First-principles data

a Si vacancy with added 3 H near the interface of Si2N2O on Si(001), 3.5 Å into the Si from interface 1; r2SCAN meta-GGA (remark: one site in one model; a broken-symmetry spin state; includes a wider rearrangement of the stack; not checked against measurements); binding energy (positive if bound) relative to 3 free H atoms (charge 0 before and after) 10.15 eV